Simulation summary

With DFT-PBEsol, we obtain for TaN [P6_3mc] (remark: doubtful) a ⟨vF⟩ of 3.073 10⁵ m/s.
Calculations on L12 Ni3Ge [Pm-3m] (on the lattice of Ni3Mn) with DFT (LDA) yield a ⟨vF⟩ of 1.702 10⁵ m/s and a maximum local spin moment of 0.000 μB.
Calculations on BiSnPdAu [P3m1] (at the lattice parameters of AuCuSnBi) with DFT-PBEsol (remark: doubtful) yield a ⟨vF⟩ of 8.318 10⁵ m/s.
With DFT-PBEsol, we obtain for InLi [Pm-3m] a ⟨vF⟩ of 12.23 10⁵ m/s.
Calculations on HfSi [Pm-3m] with optB88-vdW (remark: doubtful) yield a ⟨vF⟩ of 3.180 10⁵ m/s.
Calculations on NiPtCoFe [Pmmm] (uniaxial strain ∥ [010]: +0.75%) with DFT-PBEsol (remark: doubtful) yield a ⟨vF⟩ of 3.678 10⁵ m/s.
Calculations on rock-salt EuS [Fm-3m] (uniaxial strain ∥ [111]: -1.6%) with TPSS yield a ⟨vF⟩ of 1.418 10⁵ m/s and a maximum local spin moment of 6.400 μB.
With DFT-PBEsol, we obtain for GaInNSb [R3m] ((0001)-plane biaxial strain: -1%) (remark: doubtful) a ⟨vF⟩ of 4.307 10⁵ m/s and an E(ε) − E(0) of 2.312 meV/atom.
Calculations on BiI [P6_3/mmc] with LDA (VWN) yield a ⟨vF⟩ of 4.653 10⁵ m/s.
Calculations on ZnPt [P6_3/mmc] with revPBE+SOC (remark: doubtful) yield a ⟨vF⟩ of 4.980 10⁵ m/s.
With DFT-PBEsol, we obtain for CsCl-type GdAg a ⟨vF⟩ of 3.752 10⁵ m/s and a maximum local spin moment of 6.939 μB.
With r2SCAN+rVV10, we obtain for Cu2AgCo [P4/mmm] (under 2.5 GPa pressure) (remark: doubtful) a ⟨vF⟩ of 4.786 10⁵ m/s.
With optB88-vdW, we obtain for Ni2Co [Fm-3m] a ⟨vF⟩ of 1.347 10⁵ m/s, a spin polarisation of the electronic states near the Fermi level of -79.29 % and a maximum local spin moment of 1.706 μB.
With DFT-PBEsol, we obtain for IrRu3 [Pmm2] (+4.5% (001) biaxial strain, out-of-plane dimension fixed) (remark: doubtful) a ⟨vF⟩ of 4.766 10⁵ m/s.
Calculations on Ga3Y [Pm-3m] with DFT (LDA) (remark: doubtful) yield a ⟨vF⟩ of 6.605 10⁵ m/s.
With DFT (LDA), we obtain for ZnCoO2 [P3m1] (remark: not the ground state) a ⟨vF⟩ of 1.410 10⁵ m/s, a spin polarisation of the electronic states near the Fermi level of -48.26 % and a maximum local spin moment of 2.181 μB.
Calculations on WTaN2 [P4/mmm] (at the lattice parameters of TaNbN2) with DFT-PBEsol (remark: doubtful) yield a ⟨vF⟩ of 6.518 10⁵ m/s.
Calculations on NiPdCoMn [Pmmm] with DFT (r2SCAN) (remark: doubtful) yield a ⟨vF⟩ of 4.618 10⁵ m/s.
With DFT (r2SCAN), we obtain for AlMg [R-3m] (remark: doubtful) a ⟨vF⟩ of 12.50 10⁵ m/s.
Calculations on ZnCd3 [Pm-3m] with TPSS (remark: doubtful) yield a ⟨vF⟩ of 12.99 10⁵ m/s.
With PBE+SOC, we obtain for W2Ni [Fm-3m] (remark: doubtful) a ⟨vF⟩ of 3.400 10⁵ m/s.
Calculations on PbIn2 [Fm-3m] with revPBE+D3(BJ) yield a ⟨vF⟩ of 7.920 10⁵ m/s.
Calculations on InCu3 [P-3m1] (under 2 GPa pressure) with DFT (LDA) yield a ⟨vF⟩ of 8.587 10⁵ m/s.
With DFT-PBEsol, we obtain for Sn2Na [I4/mmm] (remark: doubtful) a ⟨vF⟩ of 8.496 10⁵ m/s.
Calculations on Pt2SbAs [P-6m2] ((0001)-plane biaxial strain: +2%) with DFT (r2SCAN) yield a ⟨vF⟩ of 7.639 10⁵ m/s.
With DFT-PBEsol, we obtain for SiGe [P6_3/mmc] (remark: doubtful) a ⟨vF⟩ of 10.97 10⁵ m/s.
With DFT-PBEsol, we obtain for CeSn3 [Pm-3m] (remark: doubtful) a ⟨vF⟩ of 2.933 10⁵ m/s.
Calculations on simple cubic As with DFT-PBEsol yield a ⟨vF⟩ of 16.82 10⁵ m/s.
With DFT (LDA), we obtain for ZrHfN2 [P4/mmm] (remark: doubtful) a ⟨vF⟩ of 10.18 10⁵ m/s.
With WC, we obtain for YbSi [Cmcm] (uniaxial strain ∥ [100]: +0.8%) a ⟨vF⟩ of 0.694 10⁵ m/s.
With PW91, we obtain for Heusler MnCo2Sb [Fm-3m] a ⟨vF⟩ of 4.916 10⁵ m/s and a maximum local spin moment of 3.564 μB.
Calculations on 2H-Ag (hcp (A3) input geometry) with SCAN (remark: doubtful) yield a ⟨vF⟩ of 13.63 10⁵ m/s.